Within r2SCAN, Ta$_{3}$PuO$_{10}$ (space group No. 70) is found to have a Pu–O nearest-neighbor distance of 1.82 Å and a Ta–O nearest-neighbor distance of 1.83 Å.
Within r2SCAN, BaRh2Ga3 (space group Cmcm) is found to have a Rh–Ga nearest-neighbor distance of 2.50 Å and a Ba–Ga nearest-neighbor distance of 3.29 Å.
Within r2SCAN, Rh$_{2}$AlBa$_{5}$O$_{11}$ (space group No. 62) is found to have an Al–O nearest-neighbor distance of 1.73 Å, a Rh–O nearest-neighbor distance of 1.91 Å and a Ba–O nearest-neighbor distance of 2.51 Å.
SnNi$_{2}$Y$_{2}$ (space group No. 71) was studied in r2SCAN, where its d$_{NN}$(Ni–Ni) equals 2.37 Å, its Ni–Sn nearest-neighbor distance equals 2.67 Å and its Y–Ni nearest-neighbor distance equals 2.95 Å.
VNi3Rh (space group Cm) was studied in r2SCAN, where its d$_{NN}$(Ni–Ni) equals 2.48 Å, its V–Ni nearest-neighbor distance equals 2.48 Å and its V–Rh nearest-neighbor distance equals 2.51 Å.
ZrPbAg$_{2}$Cl$_{8}$ (space group No. 2) was studied in r2SCAN+rVV10, where its Zr–Cl nearest-neighbor distance equals 2.45 Å, its Ag–Cl nearest-neighbor distance equals 2.51 Å and its Pb–Cl nearest-neighbor distance equals 2.82 Å.
Y2SnSi2 (space group P4/mbm) was studied in r2SCAN, where its d$_{NN}$(Si–Si) equals 2.36 Å, its Sn–Si nearest-neighbor distance equals 2.94 Å and its Y–Si nearest-neighbor distance equals 2.98 Å.
Within r2SCAN, PuCe$_{4}$N$_{5}$ (space group No. 139) is found to have a Ce–N nearest-neighbor distance of 2.50 Å and a Pu–N nearest-neighbor distance of 2.51 Å.
Within r2SCAN, Rh$_{9}$RuTi$_{2}$ (space group No. 123) is found to have a Ti–Rh nearest-neighbor distance of 2.66 Å, a d$_{NN}$(Rh–Rh) of 2.67 Å and a Ru–Rh nearest-neighbor distance of 2.67 Å.
Mo$_{2}$Tl$_{3}$KO$_{8}$ (space group No. 164) was studied in r2SCAN, where its Mo–O nearest-neighbor distance equals 1.77 Å, its Tl–O nearest-neighbor distance equals 2.41 Å and its K–O nearest-neighbor distance equals 2.69 Å.
Within r2SCAN, rock salt radium oxide is found to have a Ra–O nearest-neighbor distance of 2.87 Å.
Fr2MnFe(CN)6 (space group Fm-3m) was studied in r2SCAN, where its C–N nearest-neighbor distance equals 1.17 Å, its Fe–C nearest-neighbor distance equals 1.88 Å, its Mn–N nearest-neighbor distance equals 2.21 Å and its Fr–N nearest-neighbor distance equals 3.74 Å.
V6Mo2Mn (space group C2/m) was studied in r2SCAN, where its d$_{NN}$(V–V) equals 2.52 Å, its V–Mo nearest-neighbor distance equals 2.53 Å and its V–Mn nearest-neighbor distance equals 2.54 Å.
Within r2SCAN+rVV10, C$_{7}$H$_{12}$ClCuN$_{5}$O$_{6}$ (space group No. 2) is found to have an O–H nearest-neighbor distance of 0.97 Å, a N–H nearest-neighbor distance of 1.01 Å, a C–H nearest-neighbor distance of 1.08 Å, a C–O nearest-neighbor distance of 1.23 Å, an O–N nearest-neighbor distance of 1.24 Å and a C–N nearest-neighbor distance of 1.32 Å.
Within r2SCAN+rVV10, ZnBiCsTe$_{3}$ (space group No. 63) is found to have a Zn–Te nearest-neighbor distance of 2.65 Å, a Bi–Te nearest-neighbor distance of 3.08 Å and a Cs–Te nearest-neighbor distance of 3.83 Å.
Within r2SCAN, CuY$_{6}$Se$_{3}$S$_{2}$ (space group No. 12) is found to have an Y–Cu nearest-neighbor distance of 2.74 Å, an Y–S nearest-neighbor distance of 2.80 Å and an Y–Se nearest-neighbor distance of 2.90 Å.
CoPrSi (space group No. 129) was studied in r2SCAN, where its Co–Si nearest-neighbor distance equals 2.33 Å and its Pr–Co nearest-neighbor distance equals 3.00 Å.
PaAc₃K₃S₈ (space group R3̄m) was studied in r2SCAN+rVV10, where its Pa–S nearest-neighbor distance equals 2.76 Å, its Ac–S nearest-neighbor distance equals 2.98 Å and its K–S nearest-neighbor distance equals 3.24 Å.
NiHg$_{2}$PoO$_{6}$ (space group No. 148) was studied in r2SCAN+U, where its Ni–O nearest-neighbor distance equals 2.07 Å, its Po–O nearest-neighbor distance equals 2.07 Å and its Hg–O nearest-neighbor distance equals 2.21 Å.
Au$_{2}$PtBa$_{6}$S (space group No. 146) was studied in r2SCAN, where its Ba–Pt nearest-neighbor distance equals 3.16 Å, its Ba–S nearest-neighbor distance equals 3.18 Å and its Ba–Au nearest-neighbor distance equals 3.27 Å.
Within r2SCAN, Ca6PtAg5 (space group Cmmm) is found to have a Ca–Pt nearest-neighbor distance of 3.05 Å and a Ca–Ag nearest-neighbor distance of 3.10 Å.
scandium arsenide (space group No. 194) was studied in r2SCAN, where its Sc–As nearest-neighbor distance equals 2.77 Å.
Within r2SCAN, AlPd$_{5}$Si (space group No. 123) is found to have a Pd–Si nearest-neighbor distance of 2.43 Å, a Pd–Al nearest-neighbor distance of 2.75 Å and a d$_{NN}$(Pd–Pd) of 2.75 Å.
Within r2SCAN, Ag$_{6}$LaCa$_{5}$ (space group No. 65) is found to have a Ca–Ag nearest-neighbor distance of 3.18 Å and a La–Ag nearest-neighbor distance of 3.20 Å.